crystal & symmetry & system & lab value & functional & remark & result \\
\hline
SrRuO3 & Imma, No. 74 & - & SrRuO3 (orthorhombic, Pnma): density = 6.484 g/cm³ & r²SCAN & - & lattice parameter a 5.535 Å; b-axis lattice constant 7.826 Å; c 5.630 Å; ρ_calc 6.447 g/cm3; mean nearest-neighbour (NN) spacing 2.088 Å; average distance from Sr to its 5 nearest neighbors 2.568 Å \\
ZrTiSn & P-62m & (10-10) surface, 12.9 Å film & - & r2SCAN+SOC & doubtful: it includes the strain energy of another functional's geometry & surface energy σ 2.00 J m-2 \\
Ba2AuZn3 & Fmmm & Ga substituting for Au, 1 in 4 & - & GGA-PBEsol & doubtful & substitution energy E_sub 0.56 eV \\
NiIn6Bi2 & P31m & neutral Bi interstitial, 27-atom cell, from the pure elements & - & SevenNet-0 (machine-learned potential) & doubtful: the cell, or its vacuum, may be too small for this result & formation energy E_f -0.17 eV \\
InSb & Cmcm, No. 63 & Ga substitutional on In (site 1 of 2), 16.7% Ga & - & HSE & - & average DOS within approximately ±0.4 eV of the Fermi level 0.300 states/eV per atom \\
(110) HfZr2NbN4 surface & P4/mmm, No. 123 & 4.5 Å film & - & HSE & - & work function φ 2.75 eV \\
CoNi3 & R-3m & - & - & GGA-PBEsol & - & V/N 10.4 Å³ per atom \\
Ca3Pt4Zn7 & P-1, No. 2 & Cd substitutional on Ca (18-fold site), 1 in 6 & - & MACE-MPA-0 (machine-learned potential) & - & substitution energy E_sub 1.64 eV \\
(10-10) HfNiGe surface & P6_3mc, No. 186 & 10.6 Å film & - & r²SCAN & - & average DOS within approximately ±0.2 eV of the Fermi level 0.586 states/eV per atom \\
Ag10In3SnSb2 & Pm, No. 6 & neutral interstitial O atom, 32-atom cell, from the pure elements & - & OFR2 & doubtful: it includes the strain energy of another functional's geometry & formation energy E_f -1.24 eV \\
Na2LiRhH6 & P-3m1, No. 164 & neutral Li interstitial, 60-atom cell & - & HSE & - & theoretical widest gap in the density of states around E_F 3.734 eV; theoretical energy gap between occupied and unoccupied states 0.000 eV \\
Cu2AlTeSe2 & Cmc21 & (110) surface, 11.9 Å film & - & r²SCAN & - & mean nearest-neighbour (NN) spacing 2.395 Å; vertical distance between the film's topmost and bottommost nuclei 10.61 Å; shortest nearest-neighbor distance 2.301 Å \\
BaBi3 & Pm-3m & (111) surface, 8.8 Å film & - & r²SCAN & - & surface energy σ 0.32 J m-2 \\
(010) Pb6Se5Te surface & C2/m, No. 12 & 19.6 Å film & - & HSE & doubtful: it includes the strain energy of another functional's geometry & surface energy σ 0.36 J m-2 \\
(11-20) PbSn2S3 surface & P-3m1, No. 164 & 4.1 Å film & - & HSE & - & theoretical energy gap 2.06 eV \\
Ti2ZnO & Cmcm, No. 63 & - & - & HSE12s & - & average DOS within approximately ±0.2 eV of the Fermi level 0.517 states/eV per atom \\